According to DFT (r2SCAN), the P_C-N_i complex in 4H-silicon carbide (P63mc) (4H polytype, 0 charge state, C site with 4 Si neighbors at 1.88–1.90 Å) (remark: such values missed their lab check) has a C 1s XPS binding energy shift from the pristine host (initial-state approximation, one atom 2.0 Å away from the defect center) of -0.01 eV, a C 1s XPS binding energy shift from the pristine host (initial-state approximation, one atom 2.5 Å away from the defect center) of -0.37 eV, a C 1s XPS binding energy shift from the pristine host (initial-state approximation, one atom 2.6 Å away from the defect center) of -0.57 eV, a C 1s XPS binding energy shift from the pristine host (initial-state approximation, one atom 3.5 Å away from the defect center) of 0.08 eV, a C 1s XPS binding energy shift from the pristine host (initial-state approximation, one atom 3.8 Å away from the defect center) of -0.41 eV and an initial-state C 1s core-level binding-energy shift relative to the perfect crystal (single atom 4.1 Å from the defect center, lower value of the 2 inequivalent sites at that distance) of -0.23 eV.